First-principles data

With r2SCAN, we obtain for Sc3SiSe2 [C2/c] a net magnetic moment μ of 0.0 Bohr magnetons per atom.
Calculations on Nb4WSiB2 [I4/mcm] with r2SCAN yield a net magnetic moment μ of 0.0 Bohr magnetons per atom.
With r2SCAN, we obtain for Pd6TlBi11 [Cm] a net magnetic moment μ of 0.0 Bohr magnetons per atom.
With r2SCAN+U, we obtain for Ni7Co2O10 [P-1] a net magnetic moment μ of 0.0 Bohr magnetons per atom.